{"formula": "LaPdAg", "sg": "P-62m", "xc": "r²SCAN", "reflectance (450 nm) [%]": 38, "reflectance (550 nm) [%]": 44, "reflectance (633 nm) [%]": 53, "reflectance (650 nm) [%]": 54}
{"formula": "CaZn2Ga", "sg": "Amm2", "xc": "r²SCAN", "reflectance (450 nm) [%]": 62, "reflectance (550 nm) [%]": 60, "reflectance (633 nm) [%]": 65, "reflectance (650 nm) [%]": 66}
{"formula": "Hf4BiSbP2", "sg": "#187", "xc": "r²SCAN", "reflectance (450 nm) [%]": 43, "reflectance (550 nm) [%]": 42, "reflectance (633 nm) [%]": 46, "reflectance (650 nm) [%]": 47}
{"formula": "RhSbO4", "sg": "#65", "xc": "r²SCAN", "reflectance (450 nm) [%]": 22, "reflectance (550 nm) [%]": 22, "reflectance (633 nm) [%]": 22, "reflectance (650 nm) [%]": 22}
{"formula": "Pd6InSb", "sg": "#123", "xc": "r²SCAN", "reflectance (450 nm) [%]": 63, "reflectance (550 nm) [%]": 66, "reflectance (633 nm) [%]": 67, "reflectance (650 nm) [%]": 67}
{"formula": "EuRuGa", "sg": "#129", "xc": "r²SCAN", "reflectance (450 nm) [%]": 46, "reflectance (550 nm) [%]": 46, "reflectance (633 nm) [%]": 47, "reflectance (650 nm) [%]": 47}
{"formula": "Sc4GeS3", "sg": "#139", "xc": "r²SCAN", "reflectance (450 nm) [%]": 34, "reflectance (550 nm) [%]": 35, "reflectance (633 nm) [%]": 32, "reflectance (650 nm) [%]": 32}
{"formula": "SrCuSn4", "sg": "#11", "xc": "r²SCAN", "reflectance (450 nm) [%]": 69, "reflectance (550 nm) [%]": 69, "reflectance (633 nm) [%]": 70, "reflectance (650 nm) [%]": 70}
{"formula": "Y6CuAl5", "sg": "#65", "xc": "r²SCAN", "reflectance (450 nm) [%]": 55, "reflectance (550 nm) [%]": 58, "reflectance (633 nm) [%]": 59, "reflectance (650 nm) [%]": 59}
{"formula": "Sc6Ag5Sn", "sg": "#71", "xc": "r²SCAN", "reflectance (450 nm) [%]": 40, "reflectance (550 nm) [%]": 38, "reflectance (633 nm) [%]": 44, "reflectance (650 nm) [%]": 45}
{"formula": "ScHf4Al", "sg": "C2/m", "xc": "r²SCAN", "reflectance (450 nm) [%]": 53, "reflectance (550 nm) [%]": 56, "reflectance (633 nm) [%]": 58, "reflectance (650 nm) [%]": 58}
{"formula": "LaTiGe", "sg": "#139", "xc": "r²SCAN", "reflectance (450 nm) [%]": 44, "reflectance (550 nm) [%]": 44, "reflectance (633 nm) [%]": 47, "reflectance (650 nm) [%]": 47}
{"formula": "La2Cu3AuAs4", "sg": "#115", "xc": "r²SCAN", "reflectance (450 nm) [%]": 53, "reflectance (550 nm) [%]": 53, "reflectance (633 nm) [%]": 54, "reflectance (650 nm) [%]": 53}
{"formula": "YRu3Si2", "sg": "P6/mmm", "xc": "r²SCAN", "reflectance (450 nm) [%]": 41, "reflectance (550 nm) [%]": 52, "reflectance (633 nm) [%]": 60, "reflectance (650 nm) [%]": 62}
{"formula": "Pd8GeSb2", "sg": "#12", "xc": "r²SCAN", "reflectance (450 nm) [%]": 48, "reflectance (550 nm) [%]": 55, "reflectance (633 nm) [%]": 59, "reflectance (650 nm) [%]": 59}
{"formula": "KMo3S3", "sg": "P63/m", "xc": "r²SCAN", "reflectance (450 nm) [%]": 44, "reflectance (550 nm) [%]": 35, "reflectance (633 nm) [%]": 34, "reflectance (650 nm) [%]": 34}